Calculated properties

PBE+D3(BJ) run on Mo1 S1 Se1 in #156, V_Se⁰ defect (site 4 of 4), 36-atom cell, from the pure elements finished: formation energy = 2.83 eV
PET-OMat-S (machine-learned potential) run on N1 Zr1 in #194, V_N⁰ defect, 36-atom cell, N-rich finished: formation energy = 3.43 eV
DFT-LDA run on Al4 Cu1 Ru1 in #166, Ru_Cu⁰ defect, 24-atom cell, from the pure elements (remark: doubtful: it includes the strain energy of another functional's geometry) finished: formation energy = -0.20 eV
SevenNet-0 (machine-learned potential) run on Cd1 Ni1 Ti1 in #189, V_Ni⁰ defect (next to 3 Cd, 2 Ni and 6 Ti), 27-atom cell, from the pure elements (remark: doubtful: it relaxed to a cell whose proportions differ from the given one's by over 8%) finished: formation energy = 0.21 eV
PET-OMat-S (machine-learned potential) run on Mo2 S7 Se1 Ta2 in #156, V_Mo⁰ defect (site 2 of 2), 36-atom cell, from the pure elements (remark: doubtful: it includes the strain energy of another functional's geometry) finished: formation energy = 5.97 eV
DFT-LDA run on Ga3PAsSb in P3m1, neutral P-on-Ga antisite (next to 1 P and 3 Sb), 24-atom cell, from the pure elements (remark: doubtful: it includes the strain energy of another functional's geometry) finished: formation energy = 1.53 eV
r2SCAN meta-GGA run on Mg1 O6 Ta2 in #31, V_Ta⁰ defect, 36-atom cell, from the pure elements (remark: doubtful: it includes the strain energy of another functional's geometry) finished: formation energy = 18.38 eV
revPBE+D3(BJ) run on La3AgGeS7 in P63, neutral Ag-on-S antisite (site 2 of 3), 24-atom cell, from the pure elements finished: formation energy = 4.38 eV
GGA-PBE run on Al1 Ga3 Sb4 in #6, Ga_Al⁰ defect (site 2 of 2), 32-atom cell, from the pure elements finished: formation energy = 0.01 eV
GGA-PBE run on Ga1 In1 N2 in #160, In_i⁰ defect, 28-atom cell, from the pure elements finished: formation energy = 5.96 eV
r2SCAN meta-GGA run on As1 In3 P2 in #156, V_In⁰ defect (next to 3 As and 1 P), 24-atom cell, from the pure elements (remark: doubtful: it includes the strain energy of another functional's geometry) finished: formation energy = 3.44 eV
MACE-MPA-0 (machine-learned potential) run on ilmenite-type ZnSiO3, Zn_Si⁰ defect, 40-atom cell, from the pure elements finished: formation energy = 6.28 eV